compound	space group	system	method	remark	result
diamond cubic Si	Fd-3m	Bi on Si's site next to interstitial Si, net spin 1 μB at charge +2 and 0 μB at charge +1, in a metastable form at charge +2	r2SCAN	one charge is never the lowest (negative U); the pair isn't bound at some charges; one vibration describes it poorly; such barriers missed their lab check, and real ones can be far lower	hole capture barrier E_b (classical, CCD, initial charge state q = +1) 0.18 eV
non-crystalline Na2Si2O5	-	reaction Na-O + NH3 → Na-NH2 + H-O of one molecule with one Na-O bond, at one 2.2 Å bond picked for a low transition state and for a low product, with the attacked Na bonded to 3 O, and the leaving O to 1 Si and 2 Na at angles of 87° and 145° to the bond	r2SCAN+rVV10	barely checked against measurements; a learned potential made the glass; other bonds change too; probably about 0.2 eV too low, to judge by coupled cluster on molecules; the search is unsure in glasses with a metal; includes a lasting rearrangement of the glass	E_TS (vs. free gas + empty glass) 0.32 eV
BaTiO3 (barium titanate)	P4mm	decohesion between adjacent (110) planes, tetragonal perovskite structure, a cut that shares one atomic plane's atoms between the two sides, with O outermost on both sides, reconstructed in a cell of 6.96 × 6.96 Å at 107°	PBEsol on rescaled r2SCAN geometries	not checked against measurements; in r2SCAN the structure is unstable, or nearly so, even before it's strained; may depend on the slab's thickness	Griffith work of fracture after relaxation (both fracture surfaces together, lowest-energy structure identified by r2SCAN) 2.29 J m-2
gaseous TiCl3(NH2)	-	name: amidotrichlorotitanium	G0W0@ωB97X-D3(BJ)//ωB97X-D3(BJ)	not checked against measurements	BE of occupied level 7 (levels counted from the highest, degeneracies grouped) 13.1 eV; BE of occupied level 8 (levels counted from the highest, degeneracies grouped) 13.5 eV; BE of occupied level 9 (levels counted from the highest, degeneracies grouped) 14.5 eV; BE of occupied level 10 (levels counted from the highest, degeneracies grouped) 17.6 eV; BE of occupied level 11 (levels counted from the highest, degeneracies grouped) 24.6 eV; BE of occupied level 12 (levels counted from the highest, degeneracies grouped) 27.1 eV
α-germanium	-	Fe_Ge, at the measured lattice, charge -2, spin 2, about D2d symmetry, nucleus: Ge with 4 Ge at 2.43 to 2.46 Å, 4.01 Å from the atom with the most spin, mean of 4 alike	DD-PBE0 on HSE06 geometries	-	net spin within the atom's Voronoi cell 0.011 electrons
gallium zinc oxide (amorphous, 5 Ga per 1 Zn)	-	O atom (bonded to 2 Ga and 1 Zn; 3.94 Å from the defect) at an O vacancy holding two H (charge +2; as one H on metal and a hydroxyl; the missing O was bonded to 3 Ga; nearest metals Ga at 1.8 Å, Ga at 2.0 Å, Ga at 2.2 Å, Ga at 3.1 Å and Zn at 3.6 Å)	r2SCAN	such values missed their lab check; a learned potential made the glass	electric quadrupole coupling constant C_Q of the O-17 nucleus 5.25 MHz; electric field gradient asymmetry parameter 0.38
bulk GaAs (F-43m) in which 1.56% of the gallium sites are occupied by scandium (impurity density 3.4×10²⁰ cm⁻³)	-	periodic array of neutral dopants, at the undoped r2SCAN lattice, no spin-orbit coupling	r2SCAN	the same calculation in HSE06 missed its lab check	computed bandgap shift upon doping, measured between the host-like band edges 0.062 eV
non-crystalline In–Ga–Zn oxide with [In]:[Ga]:[Zn] = 3:2:1	-	O atom (bonded to 1 In, 1 Ga and 1 Zn; 3.42 Å from the defect) at interstitial H (charge -1; as H on metal; nearest metals Zn at 1.8 Å, In at 1.9 Å, Ga at 2.6 Å, Ga at 3.0 Å and In at 3.0 Å)	LAK on r2SCAN geometries	such values missed their lab check; a learned potential made the glass; usually not the lowest form at this charge	electric quadrupole coupling constant C_Q of the O-17 nucleus 4.86 MHz
atomic F on the Si-terminated C49-TiSi2(021) surface	-	axes a < c < b, the most weakly bound atom of an adsorbed layer of 9.8 F atoms/nm² (8 per cell), with the others left on the surface, most stable site	rev-vdW-DF2	the real surface would probably be partly covered by its own adatoms	frequency ν of the softest of the three localized F modes with the host held fixed 241 cm-1; middle of the three vibrational frequencies of F (host atoms fixed) 308 cm-1; wavenumber ν̃ of the highest of three localised fluorine vibrations in a static lattice 488 cm-1
Ta(110) + 0.8 F nm⁻² (terrace)	-	etch step *TaF + *F → TaF2(g) (the Ta is an adatom, and takes F from the terrace), 1.23 nm² cell	RPBE//r2SCAN+rVV10	not checked against measurements; a higher saddle may lie on the way; its electronic state is in doubt	activation barrier 0.63 eV
the gas-phase abstraction Pt(MeCp)(CH3)3 + F → Pt(cyclo[C(CH2)CHCHCHCH])(CH3)3 + HF	-	-	ωB97X-D3(BJ)	-	molar reaction entropy Δ_rS at T = 298 K and p = 1 bar 16.8 J/(mol K); zero-point energy difference (products minus reactants) -11.1 kJ/mol
non-crystalline In–Ga–Zn oxide with [In]:[Ga]:[Zn] = 5:1:6	-	O atom (neighbours Zn at 1.87 Å (which has 4 O), In at 2.04 Å (5 O), In at 2.16 Å (6 O); 2.88 Å from the defect) at an O vacancy holding one H (charge -1; as H on metal; the missing O was bonded to 3 In and 1 Ga; nearest metals In at 2.2 Å, In at 2.6 Å, Ga at 2.7 Å, In at 2.8 Å and In at 3.3 Å)	r2SCAN ΔSCF	not checked against measurements; a learned potential made the glass; it may ionize in a larger cell; metals trap two of the electrons, and in HSE06 such forms are almost never as stable as charge +1; without the cell's charged background, about 0.2 eV higher per unit of positive charge	O 1s core-level binding energy shift relative to the O average in the defect-free film -1.09 eV
hydroxylated m-HfO2(-111) (2.3 terminal OH nm⁻², 2.3 bridging OH nm⁻²)	-	reaction O-H* + ZrBr4 → O-ZrBr3* + HBr (first ligand exchange), 1.31 nm² cell	rev-vdW-DF2//r2SCAN+rVV10	r2SCAN+rVV10 missed its lab check on barriers; a barrierless path may exist; a higher saddle may lie on the way; a lower path may exist; other bonds change too; the path ends above the lowest product, and the step's own rise may be far lower	overall barrier E_b (biggest climb from any state to a downstream state, up to and including desorption) 1.55 eV
WF4Cl⁻ + Cl dissociation channel of electron attachment to an isolated WF4Cl2 molecule	-	-	CCSD(T)//ωB97X-D3(BJ)	not checked against measurements; a large triples correction	thermodynamic energy threshold E_thr at 0 K 0.20 eV
fcc Cu Σ5(310)[001] STGB (Mo on a host site at the boundary)	-	one Mo atom per 0.20 nm² of boundary, pulled along its normal at 0 K with the lateral lattice held, 40-site bicrystal 3.6 Å across at its narrowest with boundaries 12 Å apart	r2SCAN	not checked against measurements; usually a few % past an instability	maximum normal stress in a first-principles tensile test 21.3 GPa
bixbyite-phase In2O3 (111) surface after fluorination (3.4 × 10¹⁴ bridging F atoms/cm²)	-	surface O atom (bonded to Mo of the adsorbate; 3.0 Å above the adsorbate-free surface's top heavy atom) beside reacted MoF6 (split into F5MoO (with O from the slab, on In) and F (on In)), coverage 0.56 per nm²	r2SCAN ΔSCF on r2SCAN+rVV10 geometries	its lab check passed, but had no case like this; other products may be lower	O 1s initial-state shift vs. the substrate line 2.03 eV
MgO	Fm-3m	N on O's site next to a vacancy of O, charge 0, spin 1/2, about C2v symmetry, nucleus: Mg with 5 O at 2.02 to 2.10 Å, 3.12 Å from the atom with the most spin, mean of 2 alike	PBEsol on HSE06 geometries	-	C_Q(²⁵Mg) 5.80 MHz; net spin within the atom's Voronoi cell 0.119 electrons
cubic rocksalt (B1) AlN with strontium and zirconium substituting 4.17% and 4.17% of the cations, respectively	-	stress-free, one quasi-random Al44Sr2Zr2N48 cell	r2SCAN+rVV10	-	effective CN of N 5.7; average first-shell bond length of N 2.045 Å
Sn at the Mo/TaN coincidence phase boundary, (110) plane of Mo against the Ta-terminated (0001) plane of WC-type TaN	-	one solute atom per 1.05 nm², matched at 15:14 surface cells, rotated by 0.4°, TaN strained by 1.4% and -0.7%	RPBE	not checked against measurements; an idealized interface, with no sites tried inside the TaN	minimum segregation energy over all sites, relative to a substitutional site in bulk Mo (negative if bound) -0.40 eV
free-standing (101) slab of polar orthorhombic (Pca21) ZrO2 with 6 cation layers	-	polar axis c, with 1 × (OH⁻ added on the positive face and H⁺ added on the negative face) per 37 Å² cell	HSE06 on r2SCAN+rVV10 geometries	not checked against measurements; the bare film is only metastable; sensitive to the arrangement of H	shift in bulk-based ionization potential from the bare-slab value (averaged over both surfaces) -0.33 eV
single Ti adatom on monolayer WSe2	-	-	rev-vdW-DF2	the same calculation in r2SCAN+rVV10 missed its lab check on barriers; a closer site of lower spin may have been missed	ΔE_hop, easy direction 0.403 eV
non-crystalline In–Ga–Zn oxide with [In]:[Ga]:[Zn] = 1:2:1	-	O atom (bonded to 1 In, 2 Ga and 1 Zn; to 1 In and 2 Ga without the defect; 3.97 Å from the defect) at an O vacancy holding two H (charge +2; as one H on metal and a hydroxyl; the missing O was bonded to 2 Ga and 1 Zn; nearest metals Ga at 1.7 Å, Zn at 2.1 Å, Ga at 2.9 Å, Ga at 3.1 Å and Zn at 3.3 Å)	HSE06 on r2SCAN geometries	such values missed their lab check; a learned potential made the glass; includes a lasting rearrangement of the glass	electric quadrupole coupling constant C_Q of the O-17 nucleus -4.01 MHz
α-cristobalite SiO2(101) with 4.9 single silanols per nm²	-	band of the torsion of OH bonded to Si (one mode per cell) at the reacting site after the step Hf-O-H* + ZrCl4 → Hf-O-ZrCl3* + HCl (earlier: HfCl4 binds at O-H and loses Cl as HCl, then H2O replaces the grafted group's Cl with OH, releasing HCl (three times)), 1.6 nm² cell	r2SCAN+rVV10	the product may have lower forms; less sure, as it couples to atoms that were held	contribution of the assigned motion to the band 49 %
ferroelectric LiNbO3	R3c	Rh on Nb's site	r2SCAN with HSE06 band edges	a further charge may be stable	highest thermodynamically stable charge state 2 e
tetragonal PbTiO3	P4mm	K on Ti's site	HSE06	the host's gap is unsure	(1-/3-) thermodynamic transition level above the valence band edge 0.47 eV; (1-/3-) thermodynamic transition level below the conduction band edge 2.65 eV
Al/Ta co-substituted Pca2₁ Hf0.5Zr0.5O2 (Al on 6.25% of cation sites, Ta on 6.25% of cation sites)	-	(001) film at -2% biaxial strain, one quasi-random Hf14Zr14Al2Ta2O64 cell, uniform polarization reversal with oxygen crossing the cation planes, through Pbcm	HSE06 on r2SCAN+rVV10 geometries	-	computed E_gap (at the transition state) 5.1 eV
indium antimonide-I	-	Be_In, with the pure elements as reservoirs	rev-vdW-DF2 with HSE06 band edges	an unsure finite-size correction; not checked against measurements	formation energy (E_F = E_g/2) 0.54 eV; most stable charge state with the Fermi level at midgap -1 e
gallium zinc oxide (amorphous, 2 Ga per 1 Zn)	-	Ga atom (bonded to 4 O; 2.53 Å from the defect) at interstitial H (charge -1; as a hydroxyl; nearest metals Ga at 2.5 Å, Zn at 2.5 Å, Ga at 2.5 Å, Ga at 2.7 Å and Ga at 2.8 Å)	r2SCAN	such values missed their lab check; a learned potential made the glass; metals trap two of the electrons	⁷¹Ga quadrupole coupling C_Q (eQV_zz/h) 26.4 MHz; electric field gradient asymmetry parameter 0.30
gaseous Y(NH2)(NEtMe)2⁺	-	doublet, rearranged, cation of: amidobis(ethylmethylamido)yttrium	ωB97X-D3(BJ)	-	shortest yttrium–nitrogen distance 2.087 Å
Al7BN8	Cm	interstitial Li, an ordered alloy	G0W0 from r2SCAN + r2SCAN relaxation energies	a lower state may be missing; the carriers may be the host's own; the host's gap may be too narrow; not converged with the cell's size; not checked against measurements	(1+/0) thermodynamic transition level above the valence band edge 4.34 eV
Al1 In1 P2	P-4m2	Zr_Al	HSE06	this method missed its lab check	highest thermodynamically stable charge state 1 e; lowest value of q among the stable charge states -1 e
oxygen interstitial near the heterointerface of an amorphous SiO2 film on amorphous InGaZnO4	-	1.8 Å into the amorphous InGaZnO4 from interface 1, bonded to 1 In + 1 Si + 1 Zn at charge +2, bonded to 1 In + 1 Si + 1 Zn at charge -2	HSE06	one site in one model; shallow levels aren't counted; includes a wider rearrangement of the stack; the defect moves or rebonds away from this site; its depth differs with its charge	most stable defect charge state with the Fermi energy at the amorphous InGaZnO4 valence-band edge 2 e; q(E_F = E_CBM), a-InGaZnO4 -2 e